{"compound": "a-InGaZnO4 (cooling rate 270 K/ps)", "system": "Zn atom (bonded to 4 O; to 5 O without the defect; 2.31 Å from the defect) at an O vacancy holding one H (charge +1; as H on metal; the missing O was bonded to 1 In and 3 Zn; nearest metals Zn at 1.9 Å, Zn at 1.9 Å, Zn at 2.3 Å, In at 2.4 Å and Ga at 3.6 Å)", "method": "LAK on r²SCAN geometries", "remark": "such values missed their lab check; a learned potential made the glass", "zinc-67 quadrupolar coupling C_Q [MHz]": 32.5}